DFT results

a-InZnO (In:Zn = 2:1), In atom (bonded to 6 O; 3.70 Å from the defect) at interstitial H (charge -1; as H on metal; nearest metals In at 1.8 Å, In at 1.8 Å, In at 3.2 Å, In at 3.5 Å and In at 3.6 Å); r2SCAN (remark: such values missed their lab check, which had only other elements; a learned potential made the glass; usually not the lowest form at this charge; includes a lasting rearrangement of the glass); quadrupole coupling C_Q of ¹¹⁵In -103 MHz; field-gradient asymmetry η 0.41
a-InGaO (In:Ga = 1:1), In atom (bonded to 5 O at 2.01 to 2.17 Å), quenched structure 7, no defects; LAK on r2SCAN geometries (remark: such values missed their lab check, which had only other elements; a learned potential made the glass); quadrupole coupling C_Q of ¹¹⁵In -168 MHz
a-InZnO (In:Zn = 5:1), In atom (bonded to 6 O; 3.82 Å from the defect) at an O vacancy holding one H (charge +1; as H on metal; the missing O was bonded to 3 In; nearest metals In at 2.1 Å, In at 2.3 Å, In at 2.4 Å, Zn at 3.1 Å and In at 3.8 Å); HSE06 on r2SCAN geometries (remark: such values missed their lab check, which had only other elements; a learned potential made the glass); quadrupole coupling C_Q of ¹¹⁵In 124 MHz
amorphous In-Ga-Zn oxide (In:Ga:Zn = 3:1:1), In atom (neighbours O at 2.03, 2.24, 2.28, 2.33 and 2.33 Å; H at 1.86 Å; nearest metal Ga at 3.15 Å; 1.86 Å from the defect) at interstitial H (charge -1; as H on metal; nearest metals In at 1.9 Å, In at 1.9 Å, Ga at 3.2 Å, Ga at 3.3 Å and Ga at 3.3 Å); LAK on r2SCAN geometries (remark: such values missed their lab check, which had only other elements; a learned potential made the glass; usually not the lowest form at this charge); quadrupole coupling C_Q of ¹¹⁵In -241 MHz; field-gradient asymmetry η 0.81
a-InGaO (In:Ga = 2:1), In atom (bonded to 6 O; 3.63 Å from the defect) at interstitial H (charge -1; as H on metal; nearest metals In at 1.9 Å, In at 1.9 Å, Ga at 2.6 Å, In at 3.2 Å and Ga at 3.3 Å); HSE06 on r2SCAN geometries (remark: such values missed their lab check, which had only other elements; a learned potential made the glass; usually not the lowest form at this charge; includes a lasting rearrangement of the glass); quadrupole coupling C_Q of ¹¹⁵In 96 MHz
a-In–Ga–Zn–O with cation ratio In:Ga:Zn = 10:1:1, In atom (bonded to 6 O; 3.59 Å from the defect) at an O vacancy holding two H (charge 0; as two H on metals; the missing O was bonded to 2 In and 1 Ga; nearest metals In at 1.8 Å, In at 2.1 Å, Ga at 2.9 Å, In at 3.2 Å and In at 3.5 Å); HSE06 on r2SCAN geometries (remark: such values missed their lab check, which had only other elements; a learned potential made the glass); quadrupole coupling C_Q of ¹¹⁵In 159 MHz
a-In–Ga–Zn–O with cation ratio In:Ga:Zn = 5:1:3, In atom (bonded to 5 O; 3.75 Å from the defect) at an O vacancy (charge +2; the missing O was bonded to 1 In and 3 Zn; nearest metals Zn at 2.2 Å, In at 2.2 Å, Zn at 2.3 Å, Zn at 2.3 Å and In at 2.8 Å); HSE06 on r2SCAN geometries (remark: such values missed their lab check, which had only other elements; a learned potential made the glass); quadrupole coupling C_Q of ¹¹⁵In -143 MHz
a-In2O3, In atom (bonded to 5 O; 3.33 Å from the defect) at interstitial H (charge -1; as H on metal; nearest metals In at 2.0 Å, In at 2.1 Å, In at 2.4 Å, In at 2.8 Å and In at 3.3 Å); r2SCAN (remark: such values missed their lab check, which had only other elements; a learned potential made the glass; usually not the lowest form at this charge); quadrupole coupling C_Q of ¹¹⁵In 211 MHz; field-gradient asymmetry η 0.60
a-In–Ga–Zn–O with cation ratio In:Ga:Zn = 2:3:1, In atom (bonded to 5 O at 2.07 to 2.18 Å), quenched structure 7, no defects; r2SCAN with semicore states (remark: such values missed their lab check, which had only other elements; a learned potential made the glass); quadrupole coupling C_Q of ¹¹⁵In -154 MHz
amorphous In-Ga oxide (In:Ga = 3:1), In atom (bonded to 5 O; 3.54 Å from the defect) at interstitial H (charge -1; as a hydroxyl; nearest metals Ga at 2.4 Å, In at 2.4 Å, In at 2.5 Å, In at 2.7 Å and In at 3.5 Å); r2SCAN (remark: such values missed their lab check, which had only other elements; a learned potential made the glass; metals trap two of the electrons, and in HSE06 such forms are almost never as stable as charge +1; includes a lasting rearrangement of the glass); quadrupole coupling C_Q of ¹¹⁵In -197 MHz; field-gradient asymmetry η 0.86
a-InZnO (In:Zn = 1:2), In atom (bonded to 5 O; to 4 O without the defect; 3.88 Å from the defect) at interstitial H (charge -1; as a hydroxyl; nearest metals Zn at 2.4 Å, Zn at 2.4 Å, In at 2.6 Å, In at 2.7 Å and Zn at 2.7 Å); r2SCAN (remark: such values missed their lab check, which had only other elements; a learned potential made the glass; it may ionize in a larger cell; metals trap two of the electrons, and in HSE06 such forms are almost never as stable as charge +1; includes a lasting rearrangement of the glass); quadrupole coupling C_Q of ¹¹⁵In 235 MHz; field-gradient asymmetry η 0.52
a-InGaO (In:Ga = 1:2), In atom (neighbours O at 2.02, 2.07, 2.17, 2.18 and 2.24 Å; nearest metal Ga at 3.08 Å; 3.07 Å from the defect) at an O vacancy (charge +2; the missing O was bonded to 1 In and 2 Ga; nearest metals Ga at 2.4 Å, In at 2.5 Å, Ga at 2.5 Å, In at 3.1 Å and Ga at 3.6 Å); r2SCAN (remark: such values missed their lab check, which had only other elements; a learned potential made the glass; includes a lasting rearrangement of the glass); quadrupole coupling C_Q of ¹¹⁵In -240 MHz; field-gradient asymmetry η 0.40
amorphous In-Ga-Zn oxide (In:Ga:Zn = 3:2:1), In atom (bonded to 6 O; 3.89 Å from the defect) at an O vacancy (charge +2; the missing O was bonded to 1 Ga and 3 Zn; nearest metals Zn at 2.4 Å, Zn at 2.5 Å, Zn at 2.6 Å, Ga at 2.7 Å and In at 3.1 Å); HSE06 on r2SCAN geometries (remark: such values missed their lab check, which had only other elements; a learned potential made the glass); quadrupole coupling C_Q of ¹¹⁵In 226 MHz
a-In–Ga–Zn–O with cation ratio In:Ga:Zn = 1:2:1, In atom (bonded to 6 O; 3.39 Å from the defect) at an O vacancy with one H 3.5 Å away (charge -1; as H on metal; the missing O was bonded to 1 In and 2 Ga; the metals nearest to the vacant site are In at 1.5 Å, Ga at 1.7 Å, In at 2.6 Å, Ga at 2.9 Å and Ga at 3.2 Å); HSE06 on r2SCAN geometries (remark: such values missed their lab check, which had only other elements; a learned potential made the glass; metals trap two of the electrons, and in HSE06 such forms are almost never as stable as charge +1); quadrupole coupling C_Q of ¹¹⁵In 251 MHz
a-InZnO (In:Zn = 1:1), In atom (bonded to 6 O; 3.57 Å from the defect) at an O vacancy (charge 0; the missing O was bonded to 2 In and 2 Zn; nearest metals In at 1.4 Å, Zn at 1.7 Å, In at 2.6 Å, Zn at 2.7 Å and Zn at 3.0 Å); HSE06 on r2SCAN geometries (remark: such values missed their lab check, which had only other elements; a learned potential made the glass; it may ionize in a larger cell); quadrupole coupling C_Q of ¹¹⁵In -192 MHz
a-In–Ga–Zn–O with cation ratio In:Ga:Zn = 2:1:3, In atom (bonded to 6 O; 3.81 Å from the defect) at an O vacancy (charge +2; the missing O was bonded to 3 In and 1 Zn; nearest metals In at 2.2 Å, Zn at 2.4 Å, In at 2.4 Å, In at 2.5 Å and Zn at 2.8 Å); r2SCAN (remark: such values missed their lab check, which had only other elements; a learned potential made the glass); quadrupole coupling C_Q of ¹¹⁵In -108 MHz; field-gradient asymmetry η 0.85